Simulation summary

Q: What does PBE give for monoclinic Lu4AlNbO10 (Cc) ((001) in-plane biaxial strain of +3%) (remark: doubtful)?
A: The strain energy per atom is 12.12 meV/atom.

Q: What does PBE give for orthorhombic MoMn5Ir2 (Amm2) ((010) in-plane biaxial strain of -0.8%)?
A: The N(E) within ~0.2 eV of E_F is 1.147 states/eV per atom.

Q: What does vdW-DF-C09 give for Pd3Pt2NiSi3 (Pm)?
A: The average volume per atom is 13.7 Å³/atom.

Q: What does PET-OMat-S (machine-learned potential) give for Li2ZrWO6 (R3)?
A: The G_VRH is 81.29 GPa, the VRH-averaged elastic modulus E is 199.8 GPa, the elastic constant C11 is 219.3 GPa, the elastic constant C12 is 54.00 GPa, the elastic constant C13 is 82.51 GPa and the elastic constant C33 is 234.6 GPa.